First-principles data

P42/nmc-phase ZrO2 with 12.5% Gd and 6.25% Ce cation substitution, compensated by vacancies on 3.12% of the O sites, zero external stress, random alloy modelled by one Zr26Gd4Ce2O62 SQS by r2SCAN+rVV10 -> ECN of O 3.5, average bond distance of O to its bonded neighbors 2.182 angstrom
thermal ALD of NiSi on Ni/Si-terminated NiSi(111) from Ni(dmap)2, then SiCl4, then H2, doses: 10 Pa for 2 s then 100 Pa for 10 s then 100 Pa for 10 s, with 5 s purges, dmap: 1-dimethylamino-2-propoxide by a mean-field microkinetic model on r2SCAN+rVV10//rev-vdW-DF2 (worse than guessing on published processes) (remark: this model missed its lab check; the precursor already loosens a ligand as it lands; the model has no sink for the precursor's carbon, so any that stays limits growth; saturation is unsure, as dense layers rebuild the surface; no growth of NiSi, with solid C favoured; that may be false, as this functional puts deposition too far uphill; not yet steady) -> net areal density of Ni atoms added per cycle at 200 °C 0.0075 atoms/nm², net areal density of Si atoms added per cycle at 200 °C 0.00 atoms/nm²
low-density a-InGaZnO4 (ρ = 4.75 g/cm³), Ga atom (bonded to 4 O; 3.95 Å from the defect) at an O vacancy holding two H (charge +2; as one H on metal and a hydroxyl; the missing O was bonded to 1 Ga and 2 Zn; nearest metals Ga at 1.8 Å, Zn at 2.5 Å, Zn at 2.8 Å, In at 3.1 Å and Ga at 3.7 Å) by LAK on r2SCAN geometries (remark: such values missed their lab check; a learned potential made the glass) -> gallium-71 quadrupolar coupling C_Q -16.3 MHz
the reaction Ru(C6H6)(chd)(g) + 5 H2(g) → Ru(s) + 6 C2H4(g), chd: 1,3-cyclohexadiene by ωB97M-V with measured sublimation enthalpies (remark: this method missed its lab check) -> change in enthalpy on reaction, ΔH, at 298 K 0.01 eV
HfO2 (amorphous), one Ar atom by r2SCAN on r2SCAN+rVV10 geometries (remark: not checked against measurements; a learned potential made the glass; in some cells a lower path may be missing) -> activation energy for permeation, from the gas phase to the top of the easiest path through the glass (median of 5 cells) 5.54 eV, median percolation barrier for diffusion through 5 glass cells, each measured from its deepest site 3.58 eV
conversion of adsorbed RhCl(CO)2 and adsorbed hydrogen into adsorbed Rh(CO)2 and adsorbed HCl on Rh(111) by harmonic transition-state theory on r2SCAN+rVV10//rev-vdW-DF2 (remark: the same calculation in rev-vdW-DF2 missed its lab check on barriers; no saddle, and the path may rise further; the slab's lower magnetic state isn't used) -> log10 of the forward rate constant in site⁻¹ s⁻¹ at 200 °C and unit coverages -5.5, log10 of the forward rate constant in site⁻¹ s⁻¹ at 300 °C and unit coverages -1.8, log10 of the forward rate constant in site⁻¹ s⁻¹ at 400 °C and unit coverages 0.8, base-10 logarithm of the per-site reverse rate constant in s⁻¹ at 300 °C and unit coverages 9.5
SiCl2N(CH3)2* → N(CH3)2* + SiCl2* on Si-terminated PtSi(011) (b < a < c) by harmonic transition-state theory on optB88-vdW//rev-vdW-DF2 (remark: the same calculation in rev-vdW-DF2 missed its lab check on barriers) -> log10 of the forward rate constant in s⁻¹ at 200 °C 6.5, log10 of the forward rate constant in s⁻¹ at 300 °C 7.7, log10 of the forward rate constant in s⁻¹ at 400 °C 8.5, base-10 logarithm of the per-site reverse rate constant in s⁻¹ at 300 °C and unit coverages 6.1
amorphous mixed oxide of indium, gallium and zinc in the atomic proportions 1:4:1, O atom (bonded to 1 In and 2 Ga at 1.83 to 2.15 Å), quenched, defect-free, sample ID 2 by HSE06 on r2SCAN geometries (remark: such values missed their lab check; a learned potential made the glass) -> oxygen-17 quadrupolar coupling C_Q 5.11 MHz
HF-induced splitting of SiF3-OSiH3 (SiO2 model cluster) at its Si–O bond under aqueous conditions, explicit solvation by 3 further H2O, 1 mol dm⁻³ etchant, by an associative mechanism by DLPNO-CCSD(T)/CBS//B3LYP-D4 plus ωB97M-V/SMD solvation (remark: this method missed its lab check) -> ΔG(TS4) vs. separated reactants (Si-O breaks, H transfer, 25 °C) 38.1 kJ/mol, relative free energy of the product complex (PC) at 25 °C, with the sum of the isolated reactants set to zero 5.6 kJ/mol
SiO2(101) (α-cristobalite, OSiMe3: 2.4 nm⁻², OH: 2.4 nm⁻²), surface C atom (bonded to 3 H and Si; 1.9 Å below the surface's top heavy atom; one of 2 alike) by r2SCAN+rVV10 (remark: one of several forms of this termination) -> C-H bond distance 1.09 angstrom, C-Si bond distance 1.86 angstrom
amorphous Al2O3 with 7.2 OH per nm², reaction O-H* + MoO2Cl2 → O-MoO2Cl* + HCl at a full inhibitor layer of ethanol (bound by EtOH + OH* → C2H5O* + H2O; 5.4 per nm²), 1.11 nm² cell, gas at 10 Pa by transition-state theory on ωB97M-V//r2SCAN+rVV10 (remark: not checked against measurements; one patch of a glass that a learned potential made; the slab has a lower form; with estimated vibrations) -> log10(k/s⁻¹) from the adsorbed state at 400 °C 8.9
HfO2 (polar orthorhombic Pca2₁) doped with Ca on 3.12% of the cation sublattice and charge-balanced by vacancies on 1.56% of O sites, zero stress, single Hf31CaO63 SQS, single domain, axis 1 ∥ long axis, axis 3 ∥ P (fluorite reference) by r2SCAN+rVV10 -> clamped-ion term e33^(0) 0.58 C/m2, e33 (internal-strain contribution) -1.88 C/m2, clamped-ion elastic constant C33 444 GPa
amorphous Si3N4 with 4.3 NH2 and 4.3 NH per nm², (benzene)(1,3-cyclohexadiene)ruthenium adsorbed on a full inhibitor layer of acetic acid (bound by AcOH + NH2* → C2H3O2* + NH3; 4.3 per nm²), less one molecule per cell,, 1.16 nm² cell by HSE06-D3(BJ)//r2SCAN+rVV10 (remark: not checked against measurements; one patch of a glass that a learned potential made; the slab has a lower form) -> molecular ΔE_ads (negative for binding) -0.85 eV
otherwise hydrogen-covered silicon (110) face, band of the Ge-H stretch of GeH bonded to Ge and two Si (one mode per cell) at the reacting site before the step GeH3* → GeH* + H2(g) (at two bonded surface atoms (Ge-GeH3 and Ge-H)), in-plane cell area of 1.3 nm² by DFT (PBEsol) (remark: not checked against measurements) -> IIR per cell (E ⊥ surface) 8.4 km/mol
clean Si(001)-(2×1) apart from the reaction site, reaction F* + H* → HF(g) (recombinative desorption) at the two atoms of one dimer (Ge-F and Ge-H), A = 2.36 nm² per surface cell by r2SCAN+rVV10 -> zero-point correction to the activation barrier -0.08 eV, zero-point energy correction to the reaction energy to the separated products -0.02 eV
gas-phase ion-pair formation e⁻ + Et2S2 → CH3CH2SSCH2⁺ (rearranged) + CH3⁻ + e⁻, parent molecule: diethyl disulfide by PBE0-D3(BJ)//ωB97X-D3(BJ) (remark: not checked against measurements) -> thermochemical reaction threshold ΔE(0 K) 10.24 eV